MgZrCuAg in F-43m, no. 216 was studied in r²SCAN+SOC, where its formation energy per atom equals -0.13 eV atom⁻¹.

Y2CoPtB in P4/mmm, no. 123 (+1.5% isotropic strain within the (110) plane) was studied in r²SCAN, where its unit cell dimension a equals 5.026 Å, its lattice parameter c equals 3.706 Å, its density equals 7.855 g/cm³, its average nearest-neighbour interatomic distance equals 2.371 Å, its minimum distance from Pt to its nearest neighbors equals 3.122 Å and its longest Pt bond length in the first coordination shell equals 3.122 Å.

Within PBEsol, Ba6SnGeO2 in Fm-3m is found to have a Debye temperature ΘD from the average sound velocity of 231.3 K.

VCuAl in I4mm (on the lattice of TaCuAl) was studied in r²SCAN, where its DOS within ~0.2 eV of EF equals 0.618 states/eV per atom, its mean magnitude of the group velocity on the Fermi surface equals 3.103 10⁵ m/s, its direction-averaged ωp equals 3.432 eV, its free-carrier plasma energy in the ab plane equals 4.016 eV, its directionally averaged resistivity–mean free path product equals 13.90 10⁻¹⁶ Ω m² and its ab-plane ρ × λ equals 10.10 10⁻¹⁶ Ω m².

SrIr2In2 in I4/mmm, no. 139 was studied in HSE06, where its bulk modulus equals 108 GPa.

Within PET-MAD-S 1.6 (machine-learned potential), V7Cr in I4/mmm (+1.5% biaxial strain in the (001) plane) is found to have a strain energy per atom of 4.011 meV per atom and a mean in-plane normal stress in the tension-positive convention of 3.212 GPa.

Within rVV10, H in P6_3/mmc, no. 194 (remark: without LO-TO splitting) is found to have an ω_max(Γ) of 4343 cm^-1.

Within r²SCAN+D3(BJ)-ATM, ScCd2BiO6 in R3, no. 146 is found to have an atomic volume of 12.9 Å3/atom.

Na2CdSnCl6 in R3, no. 146 was studied in vdW-DF2, where its directionally averaged hole effective mass (harmonic mean) equals 2.504 m_0.

SrMg2H6 in P4/mmm, no. 123 was studied in HSE06, where its stiffness matrix element C13 equals 30.89 GPa, its stiffness matrix element C33 equals 84.22 GPa, its stiffness matrix element C44 equals 18.27 GPa, its polycrystalline Poisson's ratio ν (Hill average) equals 0.254, its longitudinal sound velocity vl (polycrystalline) equals 6.125 km/s and its polycrystalline transverse sound velocity equals 3.516 km/s.

Within HSE06, NbAuAl2 in P4/mmm, no. 123 (ε_biax = +2% in the (100) plane, all other strains zero) is found to have a lowest optical phonon frequency at Γ (imaginary shown as negative) of 64.49 cm^-1.

Hg3Al3S3IBr2 in P31m, no. 157 was studied in r²SCAN (remark: doubtful: the cell and its end members may not have kept one structure), where its alloy formation enthalpy from the P3m1 parent compounds HgAlSBr and HgAlSI equals -6.367 meV per atom.

Ga3TeSe2 in Cm, no. 8 was studied in PET-OMAD-S+D3(BJ) (machine-learned potential), where its formation energy per atom equals -0.42 eV atom⁻¹.

WZnAl2 in I4/mmm, no. 139 was studied in LDA, where its atomic volume equals 14.2 Å3/atom.

MoZn6 in Fm-3m, no. 225 was studied in HSE06, where its theoretical bandgap equals 0.00 eV.

GaAl2P2Sb in I-4m2, no. 119 was studied in PBEsol, where its atomic volume equals 23.0 Å3/atom.

ordered Mg0.5Zn0.5Se in R-3m, no. 166 (-2% isotropic strain within the (0001) plane) was studied in PBEsol, where its lowest optical phonon frequency at Γ (imaginary shown as negative) equals 70.85 cm^-1.

Within HSE06, NbW3 in Pm-3n, no. 223 is found to have a formation energy per atom of 0.20 eV atom⁻¹.

BeCdGe2As4 in I-42m (on the lattice of BeZnGe2As4) was studied in HSE06, where its theoretical bandgap equals 0.35 eV.

Within PBEsol+D3(BJ), ordered Mg0.25Zn0.75Se in Pm, no. 6 is found to have an electron effective mass m* of 0.12 m_0.

Within BEEF-vdW, Hf4SnS6Se4 in P3m1, no. 156 is found to have a formation energy per atom of -1.29 eV atom⁻¹.

Within N12, Nb2Ag in C2/m, no. 12 is found to have an atomic volume of 17.3 Å3/atom.

Within LDA, Sc2FeRu in P4/mmm, no. 123 (remark: doubtful) is found to have an atomic volume of 14.9 Å3/atom.

Within r²SCAN, orthorhombic BaGeO3 is found to have an average high-frequency dielectric constant of 3.074 and a directionally averaged long-wavelength refractive index of 1.753. Experiment gives BaGeO3 (hexagonal) a refractive index of 1.726 (at 589 nm, greatest principal value).